| formula | space group | method | wavelength (dip in reflectance) [nm] | reflectance (dip in reflectance) [%] |
|---|---|---|---|---|
| BaLaPtSr2 | #123 | DFT (r2SCAN) | 460 | 44 |
| Ba2Ga2Ge | #12 | DFT (r2SCAN) | 390 | 40 |